* Ga4Au4Pd3NiPt4 (#107): LDA density of states within about 0.4 eV of the Fermi level 0.309 states/eV per atom
* GaNi2La2 (#65), neutral Ni-site vacancy (V(Ni)), 30-atom supercell: r²SCAN density of states within about 0.4 eV of the Fermi level 0.755 states/eV per atom
* CuRh3Y2 (#166), neutral Y-site vacancy (V(Y)), 24-atom supercell: r2SCAN+rVV10 (remark: doubtful: the average over energy may be far from the value at the Fermi level itself, and can even change the other way) density of states within about 0.4 eV of the Fermi level 0.713 states/eV per atom
* VTiSi4 (#12), neutral Ti-site vacancy (v(Ti)), 36-atom supercell: HSE12 density of states within about 0.4 eV of the Fermi level 0.225 states/eV per atom
* CuNiSr2Sb2 (#187), Fe substituting for Ni (Fe(Ni)), substituted fraction x = 1/4: optPBE-vdW (remark: doubtful) density of states within about 0.4 eV of the Fermi level 0.443 states/eV per atom
* ZrMo2ReS8 (Pmm2): LDA density of states within about 0.4 eV of the Fermi level 0.446 states/eV per atom
* Al4Zn3Sr2Si (#115), neutral H interstitial (H(i)), 30-atom supercell: HSE density of states within about 0.4 eV of the Fermi level 0.257 states/eV per atom
* Ir3Ru2NiBa3Sb4As2 (#5): BEEF-vdW density of states within about 0.4 eV of the Fermi level 0.608 states/eV per atom
* HfSb2 (P4/nmm): HSE density of states within about 0.4 eV of the Fermi level 0.285 states/eV per atom
* fluorite-type PtSn2 (Fm-3m): r²SCAN density of states within about 0.4 eV of the Fermi level 0.334 states/eV per atom
* Hf2InSc2N5 (#12), neutral N-site vacancy (V(N)) (next to 3 Hf and 3 Sc), 30-atom supercell: HSE density of states within about 0.4 eV of the Fermi level 0.222 states/eV per atom
* PdHfTe4 (#164), P substituting for Te (P(Te)) (next to 3 Pd), substituted fraction x = 1/16: OFR2 density of states within about 0.4 eV of the Fermi level 0.335 states/eV per atom
* Al8Cu4Ca (#12): OFR2 density of states within about 0.4 eV of the Fermi level 0.237 states/eV per atom
* calcium disilicide (#141): HISS density of states within about 0.4 eV of the Fermi level 0.227 states/eV per atom
* Ga4Co3Fe (#123): r2SCAN+rVV10 (remark: doubtful) density of states within about 0.4 eV of the Fermi level 0.475 states/eV per atom, spin polarisation near the Fermi level -13.29 %, largest spin moment on one atom 2.619 μB
* Ta3HfN6 (#11), neutral Ta-site vacancy (V(Ta)) (site 3 of 3), 40-atom supercell: GGA-PBEsol density of states within about 0.4 eV of the Fermi level 0.134 states/eV per atom
* Ni3Sn-type InNi3: HSE density of states within about 0.4 eV of the Fermi level 0.367 states/eV per atom, largest spin moment on one atom 0.671 μB
* MoTa4SSe9 (#160): r2SCAN+D3(BJ)-ATM+SOC density of states within about 0.4 eV of the Fermi level 0.497 states/eV per atom
* Sn2CuSb3 (#9), Pb substituting for Sn (Pb(Sn)) (site 2 of 2), substituted fraction x = 1/12: vdW-DF-cx density of states within about 0.4 eV of the Fermi level 0.196 states/eV per atom
* In2Ni2Ca (#139), neutral Ca on the In site (Ca(In)), 25-atom supercell: HSEsol density of states within about 0.4 eV of the Fermi level 0.430 states/eV per atom
* Ga6HfSc (#123), neutral Ga-site vacancy (V(Ga)) (next to 8 Ga, 2 Hf and 2 Sc), 32-atom supercell: SOGGA (remark: doubtful) density of states within about 0.4 eV of the Fermi level 0.332 states/eV per atom
* TaZrC2 (#156), Sc substituting for Ta (Sc(Ta)) (site 2 of 3), substituted fraction x = 1/9: r²SCAN density of states within about 0.4 eV of the Fermi level 0.241 states/eV per atom
* HgCu2GeSe2Te2 (#42), neutral Se on the Ge site (Se(Ge)), 32-atom supercell: HSE density of states within about 0.4 eV of the Fermi level 0.106 states/eV per atom
* WRuO5 (#51): revTPSS density of states within about 0.4 eV of the Fermi level 0.195 states/eV per atom